First-principles data

## second transition state in the aqueous cleavage of the Si-B bond of Si(OH)3-BH3⁻ (a cluster model of boron-doped silicon) by HF, 3 further explicit waters, etchant at 1 mol/L, direct path with no adduct; at this point: Si-F forms and Si-B breaks
ωB97M-V/SMD//B3LYP-D4 results
bond order (Wiberg) of the Si–B linkage to the departing fragment: 0.18
IAO charge on the central Si atom: 1.88 e
charge of the departing B atom in the intrinsic atomic orbital basis: -0.29 e
Wiberg index for the partially formed Si-F bond: 0.14